DFT results

* CdNiCl4, sheet: HSE06 magnetization M 0.33 μB per atom